{"compound": "a-TiO2", "system": "reaction Ti-O + HF → Ti-F + H-O of one molecule with one Ti-O bond, at the top of the barrier, for one 1.78 Å bond picked for a low TS, first shell of attacked Ti: 5 O, of leaving O: 2 Ti, angle at that O: 131°", "method": "r2SCAN+rVV10", "remark": "a learned potential made the glass; other bonds change too; the attacked bond doesn't fully break", "Bader charge on Ti at the site of attack [e]": 2.31, "Bader charge of the leaving oxygen [e]": -1.17, "net atomic charge of the molecule's F from Bader analysis [e]": -0.77, "transferred-H Bader charge [e]": 0.69}